Simulation summary

HfMo$_{3}$C$_{2}$N$_{2}$ (R-3m, rhombohedral) by DFT (PBEsol) -> volume 10.5 Å³/atom
Hg$_{3}$ZnSe$_{4}$ (Amm2, orthorhombic) by DFT (PBEsol) -> volume 27.3 Å³/atom
Al$_{3}$SiCP$_{2}$N (Pm, monoclinic), Pm configuration, 46% heteroatomic pairs by r2SCAN meta-GGA -> volume 14.6 Å³/atom
Ir$_{7}$Ga (Fm-3m, cubic) by r2SCAN meta-GGA -> volume 14.2 Å³/atom